First-principles data

Calculations on a Zn atom (bonded to 5 O; 2.66 Å from the defect) at interstitial H (charge +1; as a hydroxyl; nearest metals Ga at 2.5 Å, Zn at 2.6 Å, Zn at 2.7 Å, In at 2.7 Å and Zn at 3.1 Å) in a-InGaZnO4 with r2SCAN (remark: not checked against measurements; a learned potential made the glass; without the cell's charged background, about 0.2 eV higher per unit of positive charge; with the core hole its sign may differ) yield an initial-state zinc 1s core-electron binding energy minus its mean value in the film without defects of -0.36 eV and an initial-state Zn 1s core-level binding energy shift relative to the same atom in the defect-free structure of 0.06 eV.